{"formula": "AlNb2ZrB8", "sg": "No. 191", "xc": "r²SCAN", "enthalpy of formation [eV per atom]": -0.64}
{"formula": "SbSCl9", "sg": "No. 166", "xc": "r2SCAN+rVV10", "enthalpy of formation [eV per atom]": -0.69}
{"formula": "Sn2Pd2ZrSc", "sg": "No. 160", "xc": "r²SCAN", "enthalpy of formation [eV per atom]": -0.86}
{"formula": "BaLaAuTe3", "sg": "P21/m", "xc": "r2SCAN+rVV10", "enthalpy of formation [eV per atom]": -1.49}
{"formula": "Er2SiBr2", "sg": "No. 164", "xc": "r2SCAN+rVV10", "enthalpy of formation [eV per atom]": -1.57}
{"formula": "V2O2IBr", "sg": "No. 25", "xc": "r2SCAN+U+rVV10", "enthalpy of formation [eV per atom]": -1.73}
{"formula": "Ca2PtCu3Ge4", "sg": "P-4m2", "xc": "r²SCAN", "enthalpy of formation [eV per atom]": -0.48}
{"formula": "cubic Mn3B7O13I boracite", "xc": "r2SCAN+U", "enthalpy of formation [eV per atom]": -2.49}